crystal  symmetry  method  result  expt.
BaMnSb2  I4/mmm  DFT (r2SCAN)  crystallographic density D_x 5.84 g/cm3; cohesive energy 3.40 eV/atom  -
zircon-type NdCrO4  -  r²SCAN+U  gravimetric capacity when filled with Li 100 mAh/g; average voltage V_ave on Li uptake 2.66 V  -
AgCuO2  C2/m  hybrid DFT (HSE06)  calculated lowest direct bandgap 1.19 eV  -
SrZr4(PO4)6  R-3  diffusion Monte Carlo on cohesion (with LDA's fixed nodes, against r²SCAN)  diffusion Monte Carlo correction to the cohesive energy -0.11 eV/atom  -
Li3Fe5S8  P1  r²SCAN+rVV10  crystallographic density D_x 2.99 g/cm3; cohesive energy 4.20 eV/atom  -
SrCaCdSb2  Cmc21  r²SCAN+rVV10  atomic volume 30.9 Å^3/atom  -
RbPdF3  R-3m  hybrid DFT (HSE06)  calculated lowest direct bandgap 3.90 eV; crystallographic density D_x 4.77 g/cm3; energy relative to competing phases 47 meV/atom  RbPdF3 (cubic perovskite, Pm-3m): density = 5.16 g/cm³ (single crystal, pycnometry)
LiCu3O4  P-1  DFT (r2SCAN)  largest site-resolved magnetic moment 0.42 μ_B; saturation magnetisation μ_0M_s 0.00 T; absolute DOS spin polarization at E_F 0.0 %; min(E_non-FM) − E_FM -19 meV per magnetic atom  -
CsLaTe2  R-3m  DFT (PBE)  net spin moment 0.00 Bohr magnetons per atom  -
TlCuPdPtO4  C2/m  HSE06+D3  calculated band gap 1.80 eV  -
CaZnOS  P63mc  an optimally tuned hybrid (PBE-based, with a spin-orbit correction)  calculated difference between the minimum direct gap and the fundamental gap with the optimally tuned hybrid functional 0.00 eV  -
GeS2Br6F6  R-3m  r²SCAN+D4  crystallographic density D_x 3.29 g/cm3; energy relative to competing phases 11 meV/atom  -
Cs2KEuF6  Fm-3m  DFT (PBE)  net spin moment 0.60 Bohr magnetons per atom  -
Fe2CoSi  P-43m  DFT (r2SCAN)  atomic volume 10.9 Å^3/atom  -
LuIrSe3  R-3  DFT (r2SCAN)  net spin moment 0.00 Bohr magnetons per atom  -
BaNi(CO3)2  R-3c  DFT (r2SCAN)  crystallographic density D_x 4.30 g/cm3; cohesive energy 5.79 eV/atom  -